Simulation summary

r2SCAN run on MgZn2In3Al4SnSbN12 in P1, No. 1 finished: formation energy from the elements = -0.6 eV per atom
r2SCAN run on GaSbO3 in Pnma, No. 62, element: Sb finished: isomer shift range δ_max − δ_min over the ¹²¹Sb sites = 0.00 mm/s, ¹²¹Sb quadrupole coupling constant = 13.40 mm/s